| formula | symmetry | system | functional | remark | result |
|---|---|---|---|---|---|
| Cu3Pt2 | Pm, #6 | neutral Pt vacancy (VPt) (site 1 of 4), 30-site supercell, μ_Cu at the Cu-rich limit | r2SCAN | - | formation energy 1.19 eV |
| AlMo5 | C2/m, #12 | - | r2SCAN | - | mean distance from Mo to its 8 nearest neighbours 2.711 Å |
| Ti2Nb2C3N | R-3m | (11-20) surface, 6.2 Å film | HSE06 | doubtful: it includes the strain energy of another functional's geometry | surface energy 3.38 J/m2 |
| BrH4P | P4/nmm, #129 | 2D form, 2L | PBEsol+D3(BJ) | - | electron effective mass 0.72 m_e |
| (010)-oriented GeO8SiSn2 surface | Imm2, #44 | 9.7 Å thick film | HSE06 | - | ionization potential 8.30 eV |
| LiFePb2O6 | R3 | - | BEEF-vdW | - | density of states within about 0.4 eV of the Fermi level 0.324 states/eV per atom; spin polarisation near the Fermi level -69.66 %; largest spin moment on one atom 1.350 μB |
| (11-20)-oriented CsHSe surface | R3m, #160 | 11.2 Å thick film | PBEsol | - | ionization potential 4.37 eV |
| Zr2PtPdAl2 | P-6m2 | Au substituting for Pd, 1 in 6 | LDA | doubtful: it includes the strain energy of another functional's geometry | substitution energy 0.29 eV |
| AlCaMgZn2 | I-4m2, #119 | neutral Al vacancy (VAl), 25-atom supercell, referenced to the pure elements | PBEsol | - | formation energy 1.43 eV |
| Al6AsP5 | C222, #21 | Ge at the Al position (GeAl) (next to 4 P), with 4.17% germanium | PBEsol | doubtful | net spin moment of the cell 0.225 μB; largest spin moment on one atom 0.027 μB |
| BiNbO4 | C2/c | - | LDA | - | electron effective mass 1.07 m_e |
| Bi8Te3 | C2/m, #12 | - | HSE06 | - | theoretical gap between filled and empty levels 0.091 eV |
| Mg2VRh5B2 | P4/mbm | neutral Rh-on-V antisite, 40-atom cell | r2SCAN | - | mean outward shift of the defect site's first shell of neighbours 0.028 Å; largest shift of a host atom 0.050 Å |
| In2OSc6 | Fm-3m, #225 | Pb at the In position (PbIn), 1 of 8 replaced | vdW-DF3-opt1 | doubtful: it includes the strain energy of another functional's geometry | substitution energy 0.15 eV |
| NbRh5ScZr5 | P1, #1 | near configuration | HSE06 | - | density of states within about 0.4 eV of the Fermi level 0.490 states/eV per atom |
| Ga2In3N8Sc3 | C2/m, #12 | P at the N position (PN) (site 5 of 5), 1 of 24 replaced | PBEsol | - | substitution energy 2.28 eV |